Simulation summary

## a free-standing (101) film of 8 cation layers cut from polar orthorhombic (Pca21) HfO2, polar axis c, with 1 × (O replaced by 2 F) on each face per 36 Å² cell
one-shot HSE06 on r²SCAN+rVV10 orbitals and geometries results
remark: not checked against measurements; includes the effect of the field from its faces' net charge; it may have no barrier to the lower form; only metastable
area-normalized excess energy ΔE/2A (average of both faces, relative to the crystal and free HF and H₂O at 0 K): 0.503 J m-2
energy above the monoclinic bulk (space group P21/c), with HF and H₂O referenced to the free molecules at 0 K: 214.8 meV per cation
reaction energy ΔEr of the pristine film with HF, releasing H₂O, per O replaced by 2 F (negative if favourable): -3.244 eV